Calculated properties

- ordered PbZn₁.₅Cd₀.₅O₃ [C2]: SevenNet-l3i5 (machine-learned potential) volume 14 Å^3/atom